DFT results

## ZnCo(HPO3)2·5H2O (P-1)
r²SCAN+U results
calculated direct gap Eg^dir: 3.95 eV

## La2MgPd4Sn3 (P-4m2)
r²SCAN results
DOS at EF with SOC: 0.51 per eV per atom

## K₂PbThTe₄ (P2/m, #10)
r²SCAN+rVV10 results
hole mass 7° off the bc-plane normal: 0.65 m0
mh* along b: 1.5 m0
valence-band hole effective mass at an angle of 7° to c: 2.7 m0

## C16H26B2N2O8 (P1)
r²SCAN+rVV10 results
nearest-neighbour H–O distance: 0.99 Å
nearest-neighbour H–N distance: 1.03 Å
nearest-neighbour C–H distance: 1.08 Å
nearest-neighbour C–O distance: 1.25 Å
nearest-neighbour B–O distance: 1.36 Å
dNN(C–C): 1.39 Å